r2SCAN run on MgTi3N4 (Cmmm) finished: shear elastic modulus = 200 GPa, elastic modulus (E) = 478 GPa
r2SCAN run on K3I2Br (P-3m1) finished: shear elastic modulus = 7 GPa, elastic modulus (E) = 18 GPa
r2SCAN run on Ru5ZnSi4 (R-3m) finished: shear elastic modulus = 118 GPa, elastic modulus (E) = 307 GPa
r2SCAN run on Ca2Pd4Ge3 (Cmce) finished: shear elastic modulus = 30.5 GPa, elastic modulus (E) = 83 GPa
r2SCAN run on Y2CuSe (Cmcm) finished: shear elastic modulus = 36 GPa, elastic modulus (E) = 93 GPa
r2SCAN run on Ti10CrSb5 (I422) finished: shear elastic modulus = 65 GPa, elastic modulus (E) = 165 GPa
r2SCAN run on CrWO4 (Cmmm) finished: shear elastic modulus = 118 GPa, elastic modulus (E) = 304 GPa
r2SCAN run on Sc4Hf3O12 (P-1) finished: shear elastic modulus = 82 GPa, elastic modulus (E) = 217 GPa
r2SCAN run on Mn3Ga2Al (Cmmm) finished: shear elastic modulus = 71 GPa, elastic modulus (E) = 172 GPa
r2SCAN run on HfAu4 (I4/m) finished: shear elastic modulus = 38.8 GPa, elastic modulus (E) = 108 GPa
r2SCAN+U run on CsCeMnO3 (Cmcm) finished: shear elastic modulus = 16 GPa, elastic modulus (E) = 44 GPa
r2SCAN run on B2 PdCu finished: shear elastic modulus = 50 GPa, elastic modulus (E) = 137 GPa
r2SCAN run on Cd3Ga2Te6 (C2) finished: shear elastic modulus = 15 GPa, elastic modulus (E) = 38 GPa
r2SCAN run on Zr5TcZn4 (P4/mmm) finished: shear elastic modulus = 60 GPa, elastic modulus (E) = 154 GPa
r2SCAN+rVV10 run on Sr2GaPS5 (Pnma), nonmagnetic calculation finished: shear elastic modulus = 21.7 GPa, elastic modulus (E) = 54.5 GPa
r2SCAN run on Mn6FeZnN2 (P4/mmm) finished: shear elastic modulus = 85 GPa, elastic modulus (E) = 207 GPa
r2SCAN run on SrBiMnFeO6 (R3) finished: shear elastic modulus = 77 GPa, elastic modulus (E) = 199 GPa
r2SCAN run on LaVGe3 (P63/mmc) finished: shear elastic modulus = 68 GPa, elastic modulus (E) = 162 GPa
r2SCAN run on Pt5SnP (P4/mmm) finished: shear elastic modulus = 41.5 GPa, elastic modulus (E) = 117 GPa
r2SCAN run on Y3ScO6 (R-3) finished: shear elastic modulus = 68 GPa, elastic modulus (E) = 179 GPa
r2SCAN run on MnIn3 (P42/mnm) finished: shear elastic modulus = 30 GPa, elastic modulus (E) = 73 GPa
r2SCAN run on Hf4NbSn3 (P-31m) finished: shear elastic modulus = 47 GPa, elastic modulus (E) = 126 GPa
r2SCAN run on 19H-SiC (P3m1) finished: shear elastic modulus = 202 GPa, elastic modulus (E) = 469 GPa [measured: SiC (phase not stated): shear modulus 181 GPa (ceramic, 99.99% purity), Young's modulus 420 GPa (fibre)]
r2SCAN run on Y2FeRh3 (P63/mmc) finished: shear elastic modulus = 45 GPa, elastic modulus (E) = 121 GPa